DFT results

| Formula | Space group | Case | Method | Remark | Isotropic part of the ²⁹Si hyperfine tensor [MHz] | ²⁹Si dipolar hyperfine coupling T (A∥ = a_iso + 2T) [MHz] |
|---|---|---|---|---|---|---|
| silicon-I | - | substitutional silver impurity, charge -1, spin 1, about C3v symmetry, nucleus: Si with 4 Si at 2.35 to 2.36 Å, 6.02 Å from the atom with the most spin, mean of 3 alike | r2SCAN on HSE06 geometries | the ground state is unsure; the isotropic part lacks core polarization | -8.80 | -1.45 |
| 4H-silicon carbide | P6_3mc | hydrogen in an interstitial position paired with a nitrogen dopant on a carbon site, 4H polytype, charge +1, spin 1/2, on the quasi-cubic site of C, about Cs symmetry, nucleus: Si with 4 C at 1.87 to 1.89 Å, 2.46 Å from the atom with the most spin | hybrid DFT (HSE06) | this charge is never the stable one; the isotropic part lacks core polarization | -23.4 | -1.89 |
| α-quartz SiO2 | P3221 | vacancy of O next to a vacancy of O, charge -1, spin 1/2, about C2 symmetry, nucleus: Si with 3 O at 1.66 to 1.68 Å and 1 Si at 2.53 Å, 2.53 Å from the atom with the most spin, mean of 2 alike | PBEsol on HSE06 geometries | the isotropic part lacks core polarization | -483 | -16.2 |
| beta-Si3N4 | P63/m | Al on Si's site, charge 0, spin 1/2, about Cs symmetry, nucleus: Si with 4 N at 1.73 to 1.74 Å, 3.36 Å from the atom with the most spin, mean of 4 alike | PBEsol on HSE06 geometries | the isotropic part lacks core polarization | 4.17 | -0.34 |